First-principles data

Within r²SCAN+rVV10, a sheet of Ga6Te3SeS2 (remark: doubtful: it includes the strain energy of another functional's geometry) is found to have an energy of mixing from Ga2TeSe and Ga2TeS as such sheets of -1.685 meV/atom.